DD-r²SCANH with spin-orbit coupling gives rock-salt RbCl (based on the r²SCAN-rVV10 crystal structure) a calculated minimum direct band gap of 8.67 eV. As measured, it has a band gap of 8.2 eV (NaCl type).

HSE06, corrected for spin-orbit coupling gives double perovskite Ba₂YTaO₆ (#225) a heat of formation of -3.29 eV atom⁻¹.

rev-vdW-DF2 predicts that SrGeO3 (Pm-3m) has an aggregate shear modulus of 125 GPa, a Young's modulus (isotropic average) of 301 GPa, a Poisson's ratio of a randomly oriented polycrystal of 0.206, an elastic modulus C11 of 301 GPa, an elastic modulus C12 of 106 GPa and an elastic modulus C13 of 106 GPa.

PBEsol gives ordered Ba₀.₆Sr₀.₄TiO₃ (#12) a calculated E_gap of 1.81 eV. As measured, Ba0.6Sr0.4TiO3 (alloy, Pm-3m) has an optical gap of 3.1 eV (ceramic, UV-vis absorption).

r²SCANh gives FeAl₂O₄ spinel a calculated minimum direct band gap of 2.51 eV.

PBE0 predicts that LuFeO₃ orthoferrite has a heat of formation of -2.73 eV atom⁻¹.

r2SCAN gives melilite-type Sr₂MgSi₂O₇ an E_coh of 6.12 eV atom⁻¹.

PBE0 predicts that MAX-phase V₂GeC (remark: the same as without the splitting, since it is a metal in PBE0) has a top Γ-point phonon frequency ν_max with the long-range dipole-dipole (LO-TO) correction of 684 cm⁻¹.